[LAK on r²SCAN geometries] heavily bromine-doped β-Ga2O3 (C2/m) with dopants occupying 5.56% of the oxygen sites (3.2×10²¹ atoms/cm³), periodic array of neutral dopants, site beside 3 Ga (1 of them tetrahedral), at the undoped r2SCAN lattice, no spin-orbit coupling (remark: the same calculation in HSE06 missed its lab check; forms that distort the whole host were lower): EF − EV = 4.743 eV, absorption-edge blueshift = 1.510 eV, optical effective mass of electrons m*_opt = 0.650 mₑ, bare plasma energy = 2.59 eV
[r2SCAN meta-GGA] ZnO (P63mc) at a doping level of 2.6×10²¹ cm⁻³ (6.25% substitution of Zn by La), periodic array of neutral dopants, at the undoped r2SCAN lattice, no spin-orbit coupling (remark: the same calculation in HSE06 missed its lab check; the Fermi level is uncertain): EF − EV = 2.942 eV, absorption-edge blueshift = 1.939 eV
[TASK on r²SCAN geometries] heavily phosphorus-doped Si3Ge (P-4m2, doping concentration 7.5 × 10²⁰ cm⁻³, 6.25% of the Ge sublattice), ordered alloy, periodic array of neutral dopants, at the undoped r2SCAN lattice, no spin-orbit coupling (remark: the same calculation in HSE06 missed its lab check; the sampled k-points may miss some valleys): EF − EV = 1.203 eV, optical effective mass of electrons m*_opt = 0.440 mₑ, bare plasma energy = 1.54 eV
[LAK on r²SCAN geometries] crystalline Si3Ge (P-4m2) with 2.5×10²⁰ cm⁻³ of Bi impurities at 2.08% Ge-site occupancy, ordered alloy, periodic array of neutral dopants, at the undoped r2SCAN lattice, no spin-orbit coupling (remark: the same calculation in HSE06 missed its lab check; the sampled k-points may miss some valleys): EF − EV = 1.065 eV, optical effective mass of electrons m*_opt = 0.447 mₑ, bare plasma energy = 0.880 eV
[r2SCAN meta-GGA] InP (F-43m) with 6.25% of the In atoms replaced by Si (1.2×10²¹ cm⁻³), periodic array of neutral dopants, at the undoped r2SCAN+rVV10 lattice, no spin-orbit coupling (remark: the same calculation in HSE06 missed its lab check; the sampled k-points may miss some valleys): EF − EV = 1.939 eV, absorption-edge blueshift = 0.957 eV, optical effective mass of electrons m*_opt = 0.317 mₑ, bare plasma energy = 2.31 eV
[r2SCAN meta-GGA] P63mc 4H-SiC with 2.08% N occupancy of the C sublattice (1.0×10²¹ cm⁻³), periodic array of neutral dopants, site beside 4 Si (quasi-cubic), at the undoped r2SCAN lattice, site symmetry 3m, no spin-orbit coupling (remark: the same calculation in HSE06 missed its lab check; another form is close in energy, and other methods may prefer it): EF − EV = 2.911 eV, optical effective mass of electrons m*_opt = 0.424 mₑ, bare plasma energy = 1.81 eV
[LAK on r²SCAN geometries] 3C-SiC crystal (F-43m) with 3.0×10²¹ nitrogen atoms per cubic centimeter incorporated on 6.25% of its carbon sites, periodic array of neutral dopants, at the undoped r2SCAN lattice, no spin-orbit coupling (remark: the same calculation in HSE06 missed its lab check; the Fermi level is uncertain): EF − EV = 3.031 eV
[r2SCAN meta-GGA] P6_3mc ZnO with a substitutional Mo_Zn concentration of 8.8×10²⁰ cm⁻³ (2.08% of Zn sites), periodic array of neutral dopants, at the undoped r2SCAN lattice, no spin-orbit coupling (remark: the same calculation in HSE06 missed its lab check; the Fermi level is uncertain): EF − EV = 2.645 eV, absorption-edge blueshift = 1.587 eV
[HSE06 on r²SCAN geometries] In2O3 (space group Ia-3) with 6.25% of the In atoms replaced by W (1.9×10²¹ cm⁻³), periodic array of neutral dopants, site beside 6 O, at the undoped r2SCAN lattice, site symmetry 2, no spin-orbit coupling (remark: this method missed its lab check; another form is close in energy, and other methods may prefer it): EF − EV = 4.268 eV, absorption-edge blueshift = 1.702 eV, optical effective mass of electrons m*_opt = 0.451 mₑ, bare plasma energy = 2.41 eV
[r2SCAN meta-GGA] 3C-SiC crystal (F-43m) with 1.5×10²¹ phosphorus atoms per cubic centimeter incorporated on 3.12% of its silicon sites, periodic array of neutral dopants, at the undoped r2SCAN lattice, no spin-orbit coupling (remark: the same calculation in HSE06 missed its lab check): EF − EV = 2.338 eV, optical effective mass of electrons m*_opt = 0.377 mₑ, bare plasma energy = 2.35 eV
[r2SCAN meta-GGA] SiGe (space group F-43m) doped with 7.3×10²⁰ cm⁻³ P occupying 3.12% of the Ge sublattice, ordered alloy, periodic array of neutral dopants, at the undoped r2SCAN lattice, no spin-orbit coupling (remark: the same calculation in HSE06 missed its lab check): EF − EV = 0.983 eV, optical effective mass of electrons m*_opt = 0.387 mₑ, bare plasma energy = 1.61 eV
[LAK on r²SCAN geometries] InGaZnO4 (R3m) with Si on 6.25% of the In sites (7.7×10²⁰ cm⁻³), crystal with Ga and Zn in separate layers, periodic array of neutral dopants, at the undoped r2SCAN lattice, no spin-orbit coupling (remark: the same calculation in HSE06 missed its lab check): EF − EV = 2.866 eV, absorption-edge blueshift = 0.896 eV, optical effective mass of electrons m*_opt = 0.399 mₑ, bare plasma energy = 1.63 eV
[TASK on r²SCAN geometries] InGaZnO4:Al (R3m, 11.1% substitution on the Zn site, [Al] = 1.4×10²¹ cm⁻³), crystal with Ga and Zn in separate layers, periodic array of neutral dopants, at the undoped r2SCAN lattice, no spin-orbit coupling (remark: the same calculation in HSE06 missed its lab check): EF − EV = 3.987 eV, absorption-edge blueshift = 1.331 eV, optical effective mass of electrons m*_opt = 0.478 mₑ, bare plasma energy = 1.98 eV
[TASK on r²SCAN geometries] substitutional Si_(1−x)Bi_x (Fd-3m, x = 3.12%, [Bi] = 1.5×10²¹ cm⁻³), periodic array of neutral dopants, at the undoped r2SCAN lattice, no spin-orbit coupling (remark: the same calculation in HSE06 missed its lab check): EF − EV = 1.283 eV, optical effective mass of electrons m*_opt = 0.352 mₑ, bare plasma energy = 2.46 eV
[LAK on r²SCAN geometries] P63mc 4H-SiC with 2.08% P occupancy of the C sublattice (1.0×10²¹ cm⁻³), periodic array of neutral dopants, site beside 4 Si (hexagonal), at the undoped r2SCAN lattice, site symmetry 3m, no spin-orbit coupling (remark: the same calculation in HSE06 missed its lab check; another form is close in energy, and other methods may prefer it): EF − EV = 3.194 eV, optical effective mass of electrons m*_opt = 0.458 mₑ, bare plasma energy = 1.74 eV
[LAK on r²SCAN geometries] heavily niobium-doped β-Ga2O3 (C2/m) with dopants occupying 4.17% of the gallium sites (1.6×10²¹ atoms/cm³), periodic array of neutral dopants, site beside 6 O, at the undoped r2SCAN lattice, site symmetry m, no spin-orbit coupling (remark: the same calculation in HSE06 missed its lab check; dopant states pin the Fermi level, so the carrier count is an estimate): EF − EV = 4.024 eV, absorption-edge blueshift = 0.784 eV
[r2SCAN meta-GGA] GaAs (F-43m) with Si on 6.25% of the Ga sites (1.4×10²¹ cm⁻³), periodic array of neutral dopants, at the undoped r2SCAN lattice, no spin-orbit coupling (remark: the same calculation in HSE06 missed its lab check; the sampled k-points may miss some valleys): EF − EV = 1.732 eV, absorption-edge blueshift = 0.891 eV, optical effective mass of electrons m*_opt = 0.236 mₑ, bare plasma energy = 2.83 eV
[LAK on r²SCAN geometries] InGaZnO4:Ge (R3m, 25% substitution on the Ga site, [Ge] = 3.1×10²¹ cm⁻³), crystal with Ga and Zn in separate layers, periodic array of neutral dopants, at the undoped r2SCAN lattice, no spin-orbit coupling (remark: the same calculation in HSE06 missed its lab check; the Fermi level is uncertain): EF − EV = 3.756 eV, absorption-edge blueshift = 1.782 eV
[HSE06 on r²SCAN geometries] GaN (P63mc) at a doping level of 1.2×10²¹ cm⁻³ (2.78% substitution of N by Se), periodic array of neutral dopants, at the undoped r2SCAN lattice, no spin-orbit coupling (remark: this method missed its lab check): EF − EV = 4.394 eV, absorption-edge blueshift = 1.394 eV, optical effective mass of electrons m*_opt = 0.443 mₑ, bare plasma energy = 1.95 eV
[TASK on r²SCAN geometries] InGaZnO4 (R3m) with W on 25% of the In sites (3.1×10²¹ cm⁻³), crystal with Ga and Zn in separate layers, periodic array of neutral dopants, at the undoped r2SCAN lattice, no spin-orbit coupling (remark: the same calculation in HSE06 missed its lab check; dopant states pin the Fermi level, so the carrier count is an estimate): EF − EV = 3.312 eV, absorption-edge blueshift = 0.643 eV
[r2SCAN meta-GGA] R3m phase of InGaZnO4 with zirconium impurities occupying 6.25% of the gallium lattice sites (7.7×10²⁰ per cm³), crystal with Ga and Zn in separate layers, periodic array of neutral dopants, at the undoped r2SCAN lattice, no spin-orbit coupling (remark: the same calculation in HSE06 missed its lab check): EF − EV = 2.777 eV, absorption-edge blueshift = 1.036 eV, optical effective mass of electrons m*_opt = 0.398 mₑ, bare plasma energy = 1.63 eV
[TASK on r²SCAN geometries] Ge (Fd-3m) doped with 0.781 at.% substitutional Sb (3.4×10²⁰ cm⁻³), periodic array of neutral dopants, at the undoped r2SCAN lattice, no spin-orbit coupling, conduction band edge taken at L (remark: the same calculation in HSE06 missed its lab check; the sampled k-points may miss some valleys): EF − EV = 1.052 eV, absorption-edge blueshift = 0.366 eV, optical effective mass of electrons m*_opt = 0.150 mₑ, bare plasma energy = 1.77 eV
[TASK on r²SCAN geometries] heavily arsenic-doped Si3Ge (P-4m2) with 4.17% silicon-site substitution (1.5×10²¹ cm⁻³), ordered alloy, periodic array of neutral dopants, site beside 2 Si and 2 Ge, at the undoped r2SCAN lattice, site symmetry mm2, no spin-orbit coupling (remark: the same calculation in HSE06 missed its lab check; another form is close in energy, and other methods may prefer it; the sampled k-points may miss some valleys): EF − EV = 1.322 eV, optical effective mass of electrons m*_opt = 0.474 mₑ, bare plasma energy = 2.09 eV
[HSE06 on r²SCAN geometries] crystalline Si3Ge (P-4m2) with 7.5×10²⁰ cm⁻³ of As impurities at 2.08% Si-site occupancy, ordered alloy, periodic array of neutral dopants, site beside 2 Si and 2 Ge, at the undoped r2SCAN lattice, site symmetry mm2, no spin-orbit coupling (remark: this method missed its lab check; another form is close in energy, and other methods may prefer it; the sampled k-points may miss some valleys): EF − EV = 1.265 eV, optical effective mass of electrons m*_opt = 0.436 mₑ, bare plasma energy = 1.54 eV
[TASK on r²SCAN geometries] InP (space group F-43m) doped with 3.1×10²⁰ cm⁻³ S occupying 1.56% of the P sublattice, periodic array of neutral dopants, at the undoped r2SCAN+rVV10 lattice, no spin-orbit coupling (remark: the same calculation in HSE06 missed its lab check; the Fermi level is uncertain; the sampled k-points may miss some valleys): EF − EV = 2.442 eV, absorption-edge blueshift = 0.700 eV
[HSE06 on r²SCAN geometries] ZnO (P63mc) at a doping level of 1.2×10²¹ cm⁻³ (2.78% substitution of Zn by Mo), periodic array of neutral dopants, at the undoped r2SCAN lattice, site symmetry 3m, no spin-orbit coupling (remark: this method missed its lab check; the Fermi level is uncertain): EF − EV = 3.985 eV, absorption-edge blueshift = 1.657 eV
[LAK on r²SCAN geometries] Si3Ge (P-4m2) with Sb on 3.12% of the Ge sites (3.8×10²⁰ cm⁻³), ordered alloy, periodic array of neutral dopants, at the undoped r2SCAN lattice, no spin-orbit coupling (remark: the same calculation in HSE06 missed its lab check; the sampled k-points may miss some valleys): EF − EV = 1.154 eV, optical effective mass of electrons m*_opt = 0.439 mₑ, bare plasma energy = 1.09 eV
[HSE06 on r²SCAN geometries] β-Ga2O3 (C2/m) containing Ge_Ga defects at 9.5×10²⁰ cm⁻³ (2.5% of all Ga sites), periodic array of neutral dopants, site beside 4 O, at the undoped r2SCAN lattice, site symmetry m, no spin-orbit coupling (remark: this method missed its lab check; another form is close in energy, and other methods may prefer it): EF − EV = 5.044 eV, absorption-edge blueshift = 0.907 eV, optical effective mass of electrons m*_opt = 0.405 mₑ, bare plasma energy = 1.80 eV
[TASK on r²SCAN geometries] SnO2 (P42/mnm) with Cl on 1.04% of the O sites (5.7×10²⁰ cm⁻³), periodic array of neutral dopants, at the undoped r2SCAN lattice, site symmetry mm2, no spin-orbit coupling (remark: the same calculation in HSE06 missed its lab check; another form is close in energy, and other methods may prefer it): EF − EV = 3.455 eV, absorption-edge blueshift = 0.931 eV, optical effective mass of electrons m*_opt = 0.361 mₑ, bare plasma energy = 1.48 eV
[TASK on r²SCAN geometries] ZnO (P63mc) with H on 2.08% of the O sites (8.8×10²⁰ cm⁻³), periodic array of neutral dopants, at the undoped r2SCAN lattice, site symmetry 3m, no spin-orbit coupling (remark: the same calculation in HSE06 missed its lab check; another form is close in energy, and other methods may prefer it): EF − EV = 3.028 eV, absorption-edge blueshift = 1.080 eV, optical effective mass of electrons m*_opt = 0.479 mₑ, bare plasma energy = 1.59 eV
[TASK on r²SCAN geometries] P63mc 4H-SiC with 6.25% Sb occupancy of the Si sublattice (3.0×10²¹ cm⁻³), periodic array of neutral dopants, site beside 4 C (quasi-cubic), at the undoped r2SCAN lattice, site symmetry 3m, no spin-orbit coupling (remark: the same calculation in HSE06 missed its lab check; another form is close in energy, and other methods may prefer it; the Fermi level is uncertain): EF − EV = 3.366 eV
[LAK on r²SCAN geometries] β-Ga2O3 (C2/m) containing H_O defects at 6.3×10²⁰ cm⁻³ (1.11% of all O sites), periodic array of neutral dopants, site beside 3 Ga (1 of them tetrahedral), at the undoped r2SCAN lattice, site symmetry m, no spin-orbit coupling (remark: the same calculation in HSE06 missed its lab check; another form is close in energy, and other methods may prefer it): EF − EV = 4.088 eV, absorption-edge blueshift = 0.852 eV, optical effective mass of electrons m*_opt = 0.412 mₑ, bare plasma energy = 1.46 eV